- reaction PtO(Cp)* → PtO* + (Cp)* on Pt(111): r²SCAN+rVV10//rev-vdW-DF2 (remark: the same calculation in rev-vdW-DF2 missed its lab check; an adsorbate's ring lies on the surface, and has nearly left its metal) reaction barrier measured from the adsorbed reactant 0.68 eV
- the reaction Hf(CH3O)(MeCp)* → Hf(CH3O)* + (MeCp)* on Hf/N-terminated HfN(100): RPBE//rev-vdW-DF2 reaction barrier measured from the adsorbed reactant 2.26 eV